| Crystal | Symmetry | System | Functional | Remark | Result |
|---|---|---|---|---|---|
| the reaction Ta(NH)F* → TaF* + NH* on N-terminated ε-TaN(10-11) | - | - | r2SCAN+rVV10//rev-vdW-DF2 | the same calculation in rev-vdW-DF2 missed its lab check; the saddle has no imaginary mode on a rigid slab | activation barrier from the adsorbed reactant 0.80 eV |
| amorphous Si$_{3}$N$_{4}$ with 4.3 NH$_{2}$ and 4.3 NH per 100 Å² of surface | - | tetrakis(dimethylamido)hafnium adsorbed on a full inhibitor layer of 1,2,4-triazole (bound by triazole + NH2* → C2H2N3* + NH3; 3.4 per nm²), 1.16 nm² slab cell, gas phase at 10 Pa | transition-state theory on optB88-vdW//r2SCAN+rVV10 | not checked against measurements; one patch of a glass that a learned potential made; the slab has a lower form; with estimated vibrations | log10 of the equilibrium fractional coverage by the intact molecule, ignoring reactions (250 °C) -7.1 |
| F occupying the oxygen site in a-Ga$_{2}$O$_{3}$ | - | O site, originally CN = 3 with r(O–Ga) = 1.82, 1.84, 1.89 Å, E$_{C}$ − E$_{F}$ = 0, w.r.t. ½F$_{2}$ and ½O$_{2}$ | HISS | a learned potential made the glass; not checked against measurements; one site in one model | formation energy (charge +1) 1.18 eV |
| reaction 0.7234 W(s) + O2(g) → 0.04255 W17O47(s) | - | - | r2SCAN+rVV10//rev-vdW-DF2 | not checked against measurements | electronic reaction energy -6.32 eV; reaction free energy with each gas at 1 bar (200 °C) -5.42 eV; reaction free energy with each gas at 1 bar (300 °C) -5.24 eV; reaction free energy with each gas at 1 bar (400 °C) -5.06 eV |
| dissociation of adsorbed cyclo[CCHCH(O)CHCHCH] into cyclo[CCH(O)CHCCHCH]* and H* on W(110) | - | - | harmonic transition-state theory on optB88-vdW//rev-vdW-DF2 | the same calculation in rev-vdW-DF2 missed its lab check on barriers | log10 of the forward rate constant in s⁻¹ (200 °C) 2.0; log10 of the forward rate constant in s⁻¹ (300 °C) 3.9; log10 of the forward rate constant in s⁻¹ (400 °C) 5.3; log10 of the backward rate constant in s⁻¹ (300 °C, per site at unit coverages) 5.0 |
| reaction Al(CH3CH(CH2)CH3)3I* + TiI3* → Al(CH3CH(CH2)CH3)2I* + Ti(CH3CH(CH2)CH3)I3* on Al-terminated γ-TiAl(110) | - | - | optB88-vdW//rev-vdW-DF2 | the same calculation in rev-vdW-DF2 missed its lab check | activation barrier from the separately adsorbed reactants 1.13 eV |
| orthorhombic iridium monosilicide (IrSi) | Pnma, orthorhombic | freestanding (100) thin film (t = 1.11 nm), 12-atomic-layer slab, both surfaces Si-terminated, unrelaxed spacing of 1.00 Å to the subsurface Ir layer, T = 300 K, transport along [010] | r²SCAN | not checked against measurements | ballistic conductance per width 8.51 G₀/nm; ballistic conductance per cross-sectional area 0.594 ×10¹⁵ S/m²; ratio to the bulk's ballistic conductance per area 0.873; ratio to the bulk's conductivity (at the same constant relaxation time) 0.627 |
| gas-phase reaction RuO4 + Si(OOH)(OSiH3)3 → RuO3(OOSi(OSiH3)3)(OH) | - | second reactant: a molecular model of a hydroperoxide; surface modeled: silica | r2SCAN-D4//ωB97X-D3(BJ) | not checked against measurements | activation enthalpy at 298 K (from separated reactants, singlet path) 63.1 kJ/mol |